Computed values

v2-sregTM gives a substitutional Ge impurity at the C site in Zr3AlC2 MAX phase (P6_3/mmc, hexagonal) (25% Ge) an electronic density of states near the Fermi level (within about 0.4 eV) of 0.433 states/eV per atom.
DFT (r2SCAN) predicts that Cs2Y2S3Te(11-20) surface (P3m1, trigonal) (6.2 Å film) has an ionization potential (IP) of 3.86 eV.